Formula; Space group; System; Theory; Remark; Ionization potential (IP) [eV]; measured
thortveitite-type In2Ge2O7; C2/m; (110) surface, 15.7 Å film; DFT-PBE; -; 7.24; -
InSc2N3(10-10) slab; P-3m1, no. 164; 8.4 Å thick layer; DFT-PBE; -; 3.73; -
Sb2SeTe2; R3m, no. 160; 2D sheet, 2 ML; HSE06@PBE; doubtful; 5.33; -
ordered Mo0.5W0.5PBr; -; 2D sheet; hybrid DFT (HSE06); doubtful; 3.70; -
InSb; -; (110) film, about 9 Å thick, with As for the outermost Sb; HSE06@PBE; -; 4.99; -
ZnTe; -; (10-10) slab, approximately 11 Å thick, with O on the outermost Te sites; DFT-PBE; -; 5.13; -
KBiS2; R-3m; (11-20) surface, 8.2 Å film; HSE06@PBE; -; 4.87; -
thortveitite-type Sc2Si2O7(110) slab; -; 5.1 Å thick layer; DFT (LDA); -; 7.13; -
AlInO3(11-20) slab; R3m, no. 160; 11.5 Å thick layer; DFT-PBE; -; 6.38; -
zincblende AlN(110) slab; -; 4.6 Å thick layer; DFT-PBE; -; 5.09; AlN (P63mc): ionisation energy = 9.5 eV (air-exposed epitaxial film, unchanged after sputter and anneal, synchrotron ARUPS)
SiGe2N4(010) slab; P21/m, no. 11; 6.0 Å thick layer; DFT-PBEsol; -; 6.23; -
OsCa2H6(111) slab; Fm-3m, no. 225; 16.5 Å thick layer; DFT-PBE; -; 3.80; -
chalcopyrite GaCuTe2(110) slab; -; 4.2 Å thick layer; DFT-PBEsol; -; 5.03; -
defect stannite In2ZnSe4(101) slab; -; 15.3 Å thick layer; PBE+D3; -; 5.77; -
GaInAlPSb2(110) slab; C2221, no. 20; 17.2 Å thick layer; r2SCAN+rVV10; -; 4.69; -
ZnPbO2; P4mm, no. 99; 2D sheet, 2 ML; DFT-PBE; doubtful; 4.11; -